First-principles data

BiI₅K₂O₁₅ (No. 39) | r2SCAN shifted to the HSE06 gap | refractive index at 589 nm (along a): 2.02 | refractive index at 589 nm (along b): 2.06 | refractive index at 589 nm (along c): 2.03
Ca₄MgN₆Si₂ (No. 70) | r2SCAN shifted to the HSE06 gap | refractive index at 589 nm (along a): 2.18 | refractive index at 589 nm (along b): 2.20 | refractive index at 589 nm (along c): 2.21